Sn diffusion along the Σ7 (21-30)[0001] symmetric tilt grain boundary in hcp Ru / r²SCAN (remark: this method missed its lab check) / substitutional Sn energy relative to the most stable Sn site there 0.00 eV / E(Sn_Ru + V_Ru pair) − E(most stable Sn state there) 0.90 eV / energy difference between the Sn interstitial or interstitialcy and the most stable state of Sn there 1.99 eV